Simulation summary

Calculations on the (011) surface of manganese(II) metasilicate (MnSiO3) in P2_1/c, monoclinic with r2SCAN+U yield a γ_surf of 1.11 J/m2.

Calculations on the (211) surface of HgIn4Se3 in Pmn2_1, orthorhombic with r2SCAN+rVV10 yield a γ_surf of 0.39 J/m2.

With r²SCAN, we obtain for the (010) surface of Ag16LuSe32Y15 in P1, triclinic a γ_surf of 0.53 J/m2.

With r²SCAN, we obtain for the (11-23) surface of ferroelectric LiNbO3 in R3c a γ_surf of 1.18 J/m2.

With r²SCAN, we obtain for the (001) surface of double perovskite ErMoO6Sr2 a γ_surf of 1.12 J/m2.

Calculations on the (111) surface of C2Hf8O in C2/m, monoclinic with r²SCAN yield a γ_surf of 2.11 J/m2.

With r²SCAN, we obtain for the (001) surface of AlSiY in Cmcm, orthorhombic a γ_surf of 1.26 J/m2.

With RPBE, we obtain for the (201) surface of Pd3Sn2Sb in Cmcm (remark: perhaps lowered by a distortion) a γ_surf of 0.62 J/m2.

With r²SCAN, we obtain for the (010) surface of Ge3Y in Cmcm, orthorhombic a γ_surf of 0.94 J/m2.

Calculations on the (10-13) surface of discandium carbide (Sc2C) in P-3m1, trigonal with r2SCAN+rVV10 yield a γ_surf of 1.80 J/m2.

With r2SCAN+rVV10, we obtain for the (10-14) surface of 6R-CaGe2 in R-3m a γ_surf of 0.89 J/m2.

With r2SCAN+rVV10, we obtain for the (100) surface of perovskite-type BLuRh3 a γ_surf of 2.57 J/m2.

Calculations on the (21-31) surface of AlGe3Ru4 in R3, rhombohedral with r²SCAN yield a γ_surf of 2.09 J/m2.

Calculations on the (112) surface of Nb2NiSi2 in Immm (no spin) with r²SCAN yield a γ_surf of 2.36 J/m2.

With r²SCAN, we obtain for the (11-20) surface of ordered CuGa0.125Al0.875O2 in R-3m, rhombohedral a γ_surf of 1.41 J/m2.

With r2SCAN+rVV10, we obtain for the (1-32) surface of Al8In3MoSb12 in P1, triclinic a γ_surf of 0.68 J/m2.